Calculated properties

Ba2LuFeO6 in Fm-3m was studied in r²SCAN (remark: not the ground state; without LO-TO splitting), where its top zone-centre optical mode equals 704 cm^-1.
Within TM, CuRh3Al4 in Pmmm is found to have a formation energy per atom of -0.84 eV/atom.
Mg2Cd2ZnS5 in Imm2 was studied in HLE17, where its electron band mass equals 0.27 m_e.
Within PET-OMAD-S (machine-learned potential), HgMg3Te4 in P-43m, no. 215 is found to have an atomic volume of 33.6 Å3/atom.
K2FrF3 in P-3m1, no. 164 (+1.2% [0001] uniaxial strain) was studied in HSE, where its calculated E_gap equals 7.05 eV.
Within r²SCAN, Li4Rb2KCsTe4 in I4mm, no. 107 (-0.75% equibiaxial strain in (001)) is found to have an E_strain of 0.397 meV per atom and a mean in-plane stress (negative in compression) of -0.259 GPa.
PdFe3P in Pm-3m, no. 221 was studied in PBEsol+DMFT, where its long-time d-shell moment in the paramagnet (maximum over sites) equals 2.249 μB and its maximum equal-time d-shell moment equals 2.517 μB.
Within DFT-LDA, Zr2Hf in P6/mmm, no. 191 is found to have an atomic volume of 21.2 Å3/atom.
Co2BaO6 in P-31m, no. 162 was studied in HSE, where its Γ-point frequency of the computational cell's topmost phonon branch equals 703.9 cm^-1 and its maximum local spin moment equals 1.467 μB.
Within r²SCAN, TaAlPb2O6 in R-3, no. 148 is found to have a formation energy per atom of -2.47 eV/atom.
Zn4BeS3Te2 in R3m, no. 160 (-2% equibiaxial strain in (10-10)) was studied in HSE (remark: without LO-TO splitting), where its top zone-centre optical mode equals 539 cm^-1.
Co4Mn3Si in I4/mmm, no. 139 was studied in PET-OMat-S (machine-learned potential), where its frequency of the lowest Γ-point optical mode (negative values denote imaginary frequencies) equals 180.9 cm^-1.